DFT results

Compound & Symmetry & Method & Calculated lowest direct band-gap energy E_dir [eV] \\
\hline
ordered HfPtSe3.5Te0.5 & P3m1 & HSEsol & 1.207 \\